Relaxed structures from a DFT study of interstitial H near the interface of SiO2 on GaN(1-100)

They can include metastable forms and reference structures, such as a clean host or a free molecule. Learned potentials proposed many of the starting structures, and made any amorphous part.

A periodic cell (Ga80H5N80O70Si35, net moment 1 μB), relaxed in HSE06:
270
Lattice="12.7344 0 0 0 10.3688 0 -0.7418 0.9081 25.2844" pbc="T T T"
N 10.897 4.69 0.428
Ga 10.907 2.716 0.605
N 4.576 4.823 0.641
Ga 1.395 8.032 0.614
N 1.464 10.023 0.613
Ga 1.406 2.782 0.699
N 7.716 4.596 0.709
N 1.398 4.734 0.682
Ga 10.934 7.922 0.663
Ga 7.739 8.004 0.707
N 10.853 9.877 0.657
Ga 4.595 2.865 0.815
Ga 4.553 8.042 0.814
N 4.623 9.998 0.839
N 7.698 9.973 0.916
Ga 7.733 2.683 0.951
Ga 12.521 0.225 1.507
Ga 12.485 5.411 1.48
N 12.512 2.175 1.584
Ga 9.34 5.35 1.553
Ga 2.97 5.466 1.604
N 9.344 7.298 1.635
N 12.552 7.364 1.597
Ga 9.348 0.199 1.731
Ga 2.988 0.268 1.702
N 9.405 2.143 1.733
N 2.983 2.219 1.694
Ga 6.172 5.412 1.661
N 2.921 7.408 1.681
N 6.16 7.355 1.696
Ga 6.148 0.254 1.846
N 6.114 2.192 1.843
Ga 12.512 2.81 3.424
N 2.973 4.797 3.443
N 9.35 4.761 3.425
N 12.506 4.773 3.358
Ga 12.534 7.994 3.432
N 12.529 9.959 3.384
Ga 2.969 2.841 3.513
Ga 9.373 2.808 3.528
N 6.155 4.788 3.502
Ga 2.943 8.011 3.51
Ga 6.16 7.985 3.532
Ga 9.352 7.957 3.473
N 9.353 9.916 3.533
N 2.967 9.969 3.508
Ga 6.151 2.839 3.616
N 6.15 9.935 3.618
Ga 1.353 5.415 4.347
Ga 1.354 0.236 4.379
Ga 10.964 0.209 4.388
N 1.358 2.192 4.386
N 10.963 2.167 4.417
Ga 4.549 5.429 4.408
Ga 7.771 5.408 4.397
Ga 10.947 5.405 4.353
N 1.357 7.367 4.42
N 4.541 7.374 4.431
N 7.765 7.352 4.427
N 10.959 7.356 4.395
Ga 4.541 0.233 4.465
Ga 7.772 0.213 4.46
N 4.539 2.189 4.465
N 7.777 2.174 4.454
Ga 1.364 2.822 6.224
Ga 10.942 2.815 6.242
N 1.365 4.778 6.198
N 4.56 4.782 6.245
N 7.763 4.771 6.238
N 10.938 4.772 6.205
Ga 10.957 7.994 6.239
N 10.952 9.949 6.229
N 1.369 9.96 6.219
Ga 4.554 2.828 6.28
Ga 7.768 2.817 6.277
Ga 1.372 8.004 6.256
Ga 4.547 8.003 6.273
Ga 7.76 7.995 6.264
N 7.761 9.947 6.282
N 4.546 9.954 6.281
Ga 2.952 5.418 7.143
N 2.951 2.182 7.152
N 6.164 2.182 7.169
N 9.359 2.178 7.187
N 12.521 2.178 7.161
Ga 6.166 5.413 7.157
Ga 9.358 5.406 7.159
Ga 12.519 5.412 7.152
N -0.198 7.364 7.208
N 2.953 7.371 7.206
N 6.149 7.364 7.172
N 9.367 7.359 7.161
Ga -0.205 10.591 7.162
Ga 2.948 10.595 7.167
Ga 6.152 10.592 7.167
Ga 9.365 10.59 7.162
Ga -0.222 2.821 8.985
Ga 2.961 2.822 8.973
Ga 6.167 2.825 8.997
Ga 9.345 2.819 9.025
N -0.219 4.778 8.995
N 2.955 4.78 8.975
N 6.172 4.779 8.996
N 9.355 4.769 9.001
Ga 6.144 8 9.01
Ga 9.372 8.001 8.991
N -0.204 9.95 8.994
N 2.956 9.955 8.995
N 6.146 9.951 8.988
N 9.355 9.957 8.993
Ga -0.179 8.001 9.06
Ga 2.957 8.01 9.062
N 1.37 2.163 9.865
N 4.567 2.171 9.87
N 10.935 2.186 9.944
Ga 1.371 5.44 9.911
Ga 4.559 5.425 9.879
Ga 7.77 5.391 9.939
N 7.766 7.344 9.863
Ga 1.379 10.566 9.939
Ga 4.551 10.578 9.91
Ga 7.739 10.609 9.876
Ga 10.947 10.594 9.912
N 7.742 2.196 9.954
Ga 10.931 5.398 9.954
N 4.551 7.375 9.982
N 10.954 7.352 9.954
N 1.401 7.385 10.082
Ga 1.377 2.856 11.642
Ga 7.774 8.019 11.647
Ga 4.555 2.83 11.669
N 1.363 4.819 11.72
N 4.563 4.787 11.681
N 4.533 9.943 11.729
N 10.95 9.939 11.726
N 7.723 9.964 11.674
Ga 7.715 2.818 11.816
Ga 10.943 2.834 11.78
N 7.79 4.761 11.8
N 10.908 4.782 11.807
Ga 4.576 8.009 11.847
Ga 10.959 7.991 11.776
N 1.386 9.917 11.761
Ga 1.412 7.998 12.017
N 2.951 2.212 12.52
N -0.163 2.132 12.616
N 9.339 2.131 12.641
N 6.252 7.317 12.609
N 9.322 7.407 12.649
Ga 9.326 10.566 12.592
N 6.093 2.124 12.725
Ga 2.986 5.395 12.657
Ga 6.148 5.36 12.653
Ga -0.202 10.532 12.693
Ga 6.135 10.529 12.665
Ga 2.962 10.6 12.718
Ga -0.212 5.355 12.751
Ga 9.344 5.427 12.815
N -0.242 7.309 12.909
N 3.103 7.354 13.105
H 9.368 2.401 13.624
Si 0.041 2.748 14.245
Si 2.896 2.845 14.161
O 2.886 4.429 14.155
O 5.989 4.388 14.18
O 6.097 9.518 14.184
O 9.16 9.758 14.186
H 2.886 10.264 14.2
Si 5.756 2.82 14.33
O -0.181 4.327 14.251
Si 6.375 7.95 14.253
Si 9.217 8.166 14.254
O -0.229 9.6 14.266
Si 12.148 8.064 14.513
O 9.467 5.035 14.595
O 1.51 2.284 14.78
O 4.273 2.335 14.816
O 5.212 7.062 14.94
Si 3.637 7.468 14.885
O 7.83 7.587 14.887
O 10.605 7.744 14.937
O 11.655 1.922 15.06
O 6.663 2.139 15.444
O 3.695 8.9 15.684
O 2.851 6.437 15.841
O 0.16 7.378 15.759
Si 9.36 4.71 16.165
O 7.902 4.125 16.501
Si 11.371 2.298 16.601
O 10.391 3.546 16.601
Si 7.267 2.698 16.827
O 8.247 1.481 17.154
O 0.036 2.717 17.273
O 9.597 5.869 17.263
Si 3.896 9.148 17.29
O 10.776 1.038 17.409
Si 0.095 7.574 17.378
Si 2.782 6.402 17.471
O 0.4 9.147 17.591
O 2.793 10.278 17.65
O 1.242 6.572 17.927
H 6.391 6.29 18.021
O 3.623 7.694 17.963
O 5.281 9.614 18.012
O 6.3 2.961 18.075
Si 9.366 1.081 18.201
O 3.41 5.083 18.151
O 11.48 7.273 18.187
Si 1.442 9.974 18.489
Si 10.115 6.537 18.633
Si 0.438 2.493 18.818
O 9.038 10.028 18.807
O 0.815 0.953 19.067
O 1.654 3.445 19.132
O 8.947 7.52 19.149
O 9.424 2.235 19.334
Si 3.105 4.026 19.347
O 4.163 2.822 19.401
Si 5.745 2.565 19.527
Si 5.63 9.85 19.605
O 1.848 8.998 19.684
O 6.043 1.021 19.836
O 11.959 2.928 19.768
Si 8.559 8.909 19.847
O 10.433 5.606 19.943
O 6.945 8.991 20.05
Si 10.603 2.391 20.434
O 4.316 9.571 20.53
O 6.402 3.415 20.746
O 3.12 4.695 20.807
Si 2.924 8.781 20.848
O 3.334 7.245 20.939
O 10.896 0.912 20.974
O 8.169 5.325 21.167
O 5.482 5.81 21.239
O 9.425 9.105 21.218
Si 9.769 5.079 21.332
O 10.099 3.499 21.487
Si 3.885 5.887 21.539
Si 6.697 4.781 21.552
O 12.06 8.987 21.787
Si 10.715 9.91 21.803
O 2.062 9.159 22.149
O 10.348 5.756 22.72
Si 0.584 9.289 22.799
O 3.488 5.782 23.116
O 0.314 10.872 23.13
O 6.712 4.669 23.175
O 10.524 10.414 23.32
O 8.212 11.031 23.843
O 2.63 0.882 23.863
O 5.428 11.06 23.904
O 8.274 6.594 23.964
Si 9.879 6.452 24.116
O 5.633 6.801 24.144
O 0.557 8.428 24.16
Si 9.745 1.022 24.3
Si 1.098 1.28 24.276
Si 6.904 5.84 24.263
O 10.09 2.584 24.38
O 0.791 2.841 24.382
Si 4.043 6.606 24.379
O 10.444 7.908 24.387
Si 4.032 1.289 24.516
O 3.483 8.083 24.534
H 7.038 8.718 24.477
Si 6.861 1.157 24.559
O 4.077 2.881 24.56
O 6.95 2.728 24.674
H 0.688 5.977 25.001

A periodic cell (Ga80H5N80O70Si35, charge -1), relaxed in HSE06:
270
Lattice="12.7344 0 0 0 10.3688 0 -0.7418 0.9081 25.2844" pbc="T T T"
N 10.894 4.722 0.442
Ga 10.905 2.752 0.594
Ga 10.947 7.949 0.65
Ga 1.404 8.056 0.614
N 1.47 10.046 0.608
Ga 1.411 2.808 0.681
N 7.718 4.675 0.726
N 1.401 4.762 0.676
N 4.577 4.854 0.653
Ga 7.74 8.038 0.709
N 10.862 9.904 0.654
Ga 4.602 2.901 0.8
Ga 4.556 8.071 0.811
N 4.628 10.028 0.843
Ga 7.733 2.757 0.9
N 7.705 10 0.924
Ga 12.525 0.256 1.493
Ga 9.338 5.393 1.548
Ga 12.483 5.442 1.468
N 12.517 2.206 1.574
Ga 2.975 5.497 1.598
N 9.355 7.341 1.632
N 12.561 7.394 1.602
Ga 9.35 0.242 1.717
Ga 2.993 0.299 1.692
N 2.986 2.25 1.686
N 9.4 2.186 1.718
Ga 6.176 5.451 1.654
N 2.924 7.438 1.693
N 6.16 7.394 1.703
Ga 6.159 0.299 1.835
N 6.126 2.237 1.828
Ga 12.517 2.843 3.408
N 2.975 4.83 3.445
N 9.357 4.801 3.431
N 12.512 4.806 3.356
Ga 12.54 8.027 3.427
N 12.535 9.992 3.379
Ga 9.376 2.848 3.508
Ga 2.973 2.874 3.499
N 6.158 4.827 3.507
Ga 2.947 8.045 3.509
Ga 6.164 8.025 3.527
Ga 9.361 7.997 3.462
N 2.971 10.003 3.506
N 9.361 9.956 3.526
Ga 6.159 2.878 3.598
N 6.156 9.976 3.615
Ga 1.356 5.448 4.341
Ga 10.953 5.44 4.346
Ga 10.971 0.245 4.376
Ga 1.358 0.27 4.37
Ga 7.779 0.252 4.449
N 1.361 2.226 4.38
N 7.783 2.211 4.446
N 10.967 2.203 4.407
Ga 7.777 5.445 4.389
Ga 4.554 5.463 4.402
N 1.361 7.4 4.423
N 4.546 7.41 4.433
N 7.773 7.391 4.423
N 10.965 7.391 4.394
Ga 4.547 0.27 4.455
N 4.545 2.224 4.454
Ga 10.95 2.849 6.229
Ga 1.367 2.855 6.213
N 1.368 4.811 6.198
N 4.564 4.816 6.244
N 7.772 4.807 6.237
N 10.948 4.806 6.204
Ga 10.964 8.027 6.232
N 1.372 9.993 6.215
N 10.961 9.982 6.223
Ga 4.559 2.862 6.265
Ga 7.777 2.852 6.263
Ga 1.375 8.036 6.253
Ga 4.553 8.037 6.267
Ga 7.769 8.029 6.255
N 4.552 9.988 6.275
N 7.769 9.982 6.276
N 2.954 2.214 7.137
Ga 6.174 5.446 7.147
Ga 2.956 5.451 7.136
Ga 2.952 0.259 7.157
Ga 6.159 0.257 7.154
N -0.208 2.211 7.157
N 6.171 2.214 7.153
N 9.369 2.211 7.176
Ga -0.21 5.444 7.153
Ga 9.368 5.439 7.153
N -0.194 7.397 7.211
N 2.958 7.403 7.204
N 6.157 7.396 7.165
N 9.375 7.392 7.159
Ga -0.2 10.623 7.158
Ga 9.374 10.623 7.152
Ga 9.36 2.849 9.011
Ga -0.215 2.851 8.983
Ga 2.963 2.853 8.954
Ga 6.175 2.855 8.976
N -0.215 4.809 9.001
N 2.958 4.811 8.969
N 6.181 4.809 8.988
N 9.368 4.8 8.998
Ga 6.153 8.031 9
Ga 9.383 8.03 8.987
N -0.198 9.98 8.992
N 2.958 9.985 8.986
N 6.154 9.981 8.977
N 9.367 9.986 8.985
Ga -0.175 8.031 9.062
Ga 2.96 8.04 9.056
N 4.569 2.198 9.837
N 1.379 2.193 9.859
N 7.755 2.222 9.924
N 10.945 2.215 9.945
Ga 7.781 5.42 9.93
Ga 1.379 5.469 9.913
Ga 4.566 5.455 9.864
N 7.775 7.372 9.855
Ga 1.385 10.595 9.937
Ga 4.556 10.607 9.893
Ga 7.75 10.634 9.862
Ga 10.955 10.622 9.912
Ga 10.936 5.425 9.966
N 4.557 7.404 9.969
N 10.961 7.38 9.962
N 1.406 7.414 10.083
Ga 1.393 2.883 11.639
Ga 4.556 2.86 11.63
Ga 7.784 8.038 11.642
N 1.374 4.846 11.724
N 4.568 4.816 11.663
N 4.536 9.963 11.708
N 7.736 9.983 11.659
N 10.956 9.964 11.727
Ga 7.732 2.844 11.777
Ga 10.957 2.859 11.787
N 7.803 4.786 11.785
N 10.911 4.808 11.826
Ga 4.58 8.03 11.834
Ga 10.964 8.013 11.788
N 1.389 9.944 11.759
Ga 1.417 8.024 12.021
N 2.971 2.235 12.507
N 6.098 2.143 12.631
N -0.14 2.162 12.611
N 9.344 2.156 12.627
Ga 6.157 5.38 12.634
N 6.256 7.336 12.595
Ga 6.143 10.548 12.634
Ga 9.33 10.592 12.589
Ga 2.999 5.417 12.657
N 9.324 7.422 12.655
Ga -0.196 10.56 12.698
Ga 2.973 10.624 12.705
Ga -0.201 5.382 12.76
Ga 9.338 5.437 12.849
N -0.235 7.336 12.925
N 3.106 7.379 13.09
H 9.346 2.429 13.609
O 6.022 4.388 14.146
Si 0.074 2.773 14.247
Si 5.82 2.811 14.244
Si 2.951 2.855 14.158
O 2.953 4.44 14.152
Si 6.367 7.971 14.24
O 6.089 9.538 14.155
O 9.163 9.78 14.18
H 2.9 10.29 14.188
O -0.145 4.354 14.257
Si 9.212 8.189 14.256
O -0.234 9.628 14.27
Si 12.144 8.094 14.535
O 9.37 5.024 14.633
O 1.55 2.314 14.773
O 4.349 2.328 14.775
O 5.206 7.074 14.919
Si 3.633 7.495 14.877
O 7.82 7.618 14.883
O 10.597 7.758 14.937
O 11.663 1.943 15.015
O 6.874 2.09 15.199
O 3.709 8.927 15.666
O 2.817 6.472 15.81
O 0.138 7.435 15.802
Si 9.291 4.668 16.211
Si 11.327 2.257 16.564
O 10.396 3.546 16.576
O 7.862 4.027 16.583
Si 7.166 2.594 16.714
O 10.635 0.989 17.258
O 8.074 1.416 17.284
O -0.002 2.554 17.271
O 9.51 5.826 17.312
Si 3.893 9.159 17.283
Si 2.77 6.418 17.448
Si 0.049 7.562 17.433
O 5.84 2.717 17.592
O 2.743 10.24 17.632
O 0.331 9.125 17.729
O 1.234 6.576 17.925
O 3.64 7.693 17.926
O 5.266 9.645 17.996
O 3.406 5.106 18.111
Si 9.32 1.061 18.199
O 11.431 7.188 18.203
Si 1.456 9.92 18.561
Si 10.048 6.486 18.687
Si 0.461 2.435 18.812
O 9.112 9.998 18.832
O 1.641 3.457 18.988
O 0.88 0.918 19.156
Si 5.687 2.672 19.218
O 8.902 7.506 19.193
O 9.502 2.224 19.302
Si 3.044 4.098 19.341
O 4.109 2.918 19.481
Si 5.637 9.971 19.577
O 6.023 1.154 19.705
O 1.944 8.91 19.7
O 12.011 2.898 19.775
O 6.601 3.763 19.901
Si 8.555 8.917 19.873
O 10.371 5.568 19.996
O 6.949 9.109 20.046
Si 10.653 2.359 20.432
O 4.334 9.69 20.523
O 2.868 4.863 20.748
O 10.935 0.866 20.945
Si 3.03 8.774 20.882
O 3.629 7.306 21.055
O 9.427 9.093 21.248
O 8.144 5.101 21.286
Si 9.72 4.988 21.389
O 5.377 5.366 21.36
O 10.194 3.435 21.525
Si 6.683 4.329 21.557
Si 3.873 5.808 21.582
O 12.078 8.969 21.803
Si 10.731 9.893 21.808
H 6.526 2.932 22.028
O 2.092 9.135 22.145
O 10.307 5.724 22.764
Si 0.617 9.282 22.794
O 0.341 10.869 23.116
O 3.41 5.782 23.16
O 6.788 4.762 23.28
O 10.542 10.437 23.315
O 8.224 11.037 23.849
O 2.641 0.891 23.862
O 5.431 11.062 23.914
Si 9.872 6.492 24.122
O 8.283 6.777 24.058
O 5.607 6.893 24.169
O 0.585 8.44 24.167
Si 9.755 1.045 24.291
Si 1.107 1.29 24.264
Si 6.914 5.955 24.253
O 10.102 2.604 24.382
O 0.794 2.851 24.372
Si 4.025 6.634 24.373
O 10.527 7.916 24.396
Si 4.041 1.31 24.513
H 7.003 8.795 24.478
Si 6.867 1.167 24.554
O 4.071 2.9 24.557
O 3.436 8.103 24.553
O 6.95 2.729 24.678
H 0.694 6.011 24.997
